Simulation summary

white tin (Sn), (110) biaxial strain, ε∥ = +2%, ε⊥ = 0 by r²SCAN (remark: without LO-TO splitting) => maximum zone-center phonon frequency (no LO-TO splitting) 117 cm^-1; vs experiment: Sn (β-Sn, I41/amd): highest zone-centre phonon 126.6 cm⁻¹ (Γ5 mode, zero-pressure value of fit to pressure data, Raman spectroscopy)
Al₂Ca₃Te₆ (R3), -2% (0001) biaxial strain by PBEsol => average volume per atom 35.5 Å^3/atom
Ba₂LaNbO₆ (I4/m), under uniaxial strain of -0.8% in the [100] direction by revM11 => computed energy band gap 10.24 eV
CdHg3S2Te2 (R3m) by LDA => ΔHf -0.20 eV atom⁻¹
ordered Mg₀.₅Zn₀.₅O (P4/mmm) by LDA => average volume per atom 9.2 Å^3/atom
CdInPSe (R3m) by PBEsol => bulk modulus K 59 GPa
Pb4CdS3Se2 (I4mm) by LDA => average volume per atom 24.6 Å^3/atom
ScNb2Si (P4/mmm) by optB88-vdW => near-Fermi-level density of states (DOS, window half-width ≈ 0.2 eV) 0.833 states/eV per atom
Co₂HgPt₈Zn (I4/mmm) by MACE-MPA-0 (machine-learned potential) => average volume per atom 15.1 Å^3/atom
wurtzite CdO (P6₃mc), initial space group Cmc21 by PBEsol => ΔHf -1.01 eV atom⁻¹; vs experiment: CdO (monteponite, Fm-3m): formation enthalpy -258.35 kJ/mol
Mg₆SrY (P4/mmm) by SCAN+rVV10 => average volume per atom 27.2 Å^3/atom
LiSScSe (R3m) by PBEsol => computed energy band gap 1.32 eV
ordered Rb₀.₅Li₀.₅Br (Immm), pressure: 3 GPa by r²SCAN+D3(BJ)-ATM => wavenumber of the lowest-lying optical phonon at the Brillouin zone centre (negative if imaginary) 48.33 cm^-1, relative permittivity εr (electronic contribution, averaged over directions) 2.812, zero-frequency electronic refractive index (directional average) 1.677
TiRhAg2 (I4/mmm), at 3 GPa by HSE06 => near-Fermi-level density of states (DOS, window half-width ≈ 0.2 eV) 0.319 states/eV per atom, average Fermi velocity 5.027 10⁵ m/s
SrAg2PbCl6 (R-3), +0.75% uniaxial strain along [1-100] by PBEsol => wavenumber of the lowest-lying optical phonon at the Brillouin zone centre (negative if imaginary) 35.71 cm^-1
Al₅As₂InN₄ (R3) by r²SCAN => ΔHf -0.82 eV atom⁻¹